Calculated properties

Formula & Space group & Case & Functional & Remark & Result \\
\hline
cubic MgTaRu2(110) & Fm-3m, no. 225 & 6.6 Å thick film & DFT-r2SCAN & - & mean NN distance 2.620 angstrom; film thickness (nucleus to nucleus) 5.162 angstrom; smallest interatomic separation 2.561 angstrom \\
monoclinic La2Pd6Ga & C2/m, no. 12 & - & rMS-RPBEl & doubtful: it includes the strain energy of another functional's geometry & ΔHf -0.82 eV per atom \\
zinc-blende ZnPo & - & - & HISS & - & computed largest gap near EF 0.759 eV; computed E_LUMO − E_HOMO 0.759 eV \\
TaNbW4 & P-1 & - & DFT (LDA) & - & average DOS within approximately ±0.4 eV of the Fermi level 0.432 states/eV per atom \\
BiF2Cl & Cmcm & (001) surface, 3.6 Å film & DFT-HSE06 & - & mean NN distance 2.359 angstrom; film thickness (nucleus to nucleus) 2.600 angstrom; smallest interatomic separation 2.323 angstrom \\
Hf3PtS8 & - & neutral sulfur vacancy (site 2 of 4) in a sheet, cell size N_atoms = 36 & HISS & - & ionization energy 6.74 eV \\
trigonal In4Ga4S3Se5 & P3m1, no. 156 & neutral selenium vacancy (site 1 of 5), cell size N_atoms = 48 & DD-RSH-CAM & doubtful: the k-mesh, or the interpolation on it, may be too coarse & computed largest gap near EF 1.536 eV; computed E_LUMO − E_HOMO 1.536 eV \\
cubic Ti6CSb2(101) & Fm-3m, no. 225 & 19.1 Å thick film & DFT-r2SCAN & - & surface energy γ 1.41 J m⁻² \\
orthorhombic InAlP2 & Aem2, no. 39 & neutral phosphorus vacancy (next to 2 Al and 2 In), 32-atom supercell, elemental reference states & MS-PBEl & doubtful: it includes the strain energy of another functional's geometry & energy of formation 3.35 eV \\
triclinic CuFeBr2I2 & P1, no. 1 & - & DFT-HSE06 & - & computed largest gap near EF 2.021 eV; computed E_LUMO − E_HOMO 2.021 eV; max. atomic spin moment ms 3.930 μB \\
cubic La2IrPd & Fm-3m, no. 225 & - & DFT-HSE06 & - & computed electronic band gap 0.00 eV \\
monoclinic Y2Sc3GaN6(100) & C2/m, no. 12 & 20.6 Å thick film & DFT-HSE06 & - & ionization energy 3.48 eV \\